DFT results

When a rhenium-for-titanium substitution in AlB2-type TiB2 (1 out of 8) is calculated with DFT (r2SCAN), the substitution energy is 3.30 eV.